First-principles data

- PbCeI$_6$ (C2/c): r²SCAN+rVV10 electric field gradient V$_{zz}$ at Pb -1.24 ×10²¹ V/m², Pb-site field-gradient asymmetry parameter 0.20, electric field gradient V$_{zz}$ at Ce 0.63 ×10²¹ V/m², Ce-site field-gradient asymmetry parameter 0.21
- Sc$_3$SiSe (P2$_1$/m): r²SCAN electric field gradient V$_{zz}$ at Si -1.30 ×10²¹ V/m², Si-site field-gradient asymmetry parameter 0.63, electric field gradient V$_{zz}$ at Se 1.02 ×10²¹ V/m², Se-site field-gradient asymmetry parameter 0.94
- K$_3$Ti$_2$NbO$_8$ (P-3m1): r²SCAN Ti–O nearest-neighbor distance 1.69 angstrom, Nb–O nearest-neighbor distance 1.99 angstrom, K–O nearest-neighbor distance 2.52 angstrom
- Cs2RbK3F6 (C2/m): r²SCAN energy separation between the two highest valence bands 0.00 eV
- Ba$_2$AgSb (Fm-3m): r²SCAN+rVV10 elastic stiffness constant C$_{11}$ 61.5 GPa, elastic stiffness constant C$_{12}$ 18.8 GPa, elastic stiffness constant C$_{44}$ 18.6 GPa
- CaAgPdF$_6$ (C2/c): r²SCAN elastic stiffness constant C$_{44}$ 16.4 GPa, elastic stiffness constant C$_{55}$ 15.0 GPa, elastic stiffness constant C$_{66}$ 12.4 GPa, elastic stiffness constant C$_{15}$ -1.1 GPa, elastic stiffness constant C$_{25}$ -6.1 GPa, elastic stiffness constant C$_{35}$ -1.8 GPa
- C$_7$H$_{14}$Ag$_2$N$_4$S$_2$ (P-1): r²SCAN+rVV10 ratio of bulk modulus to shear modulus 2.60, longitudinal sound velocity v$_L$ 3.23 km s⁻¹, shear sound velocity 1.63 km s⁻¹, Debye sound velocity v$_D$ 1.82 km s⁻¹, Debye temperature θ$_D$ 249 K, minimum lattice contribution to the thermal conductivity 0.76 W/(m K)
- ZrNiIr (Imma): r²SCAN formation enthalpy -0.67 eV atom⁻¹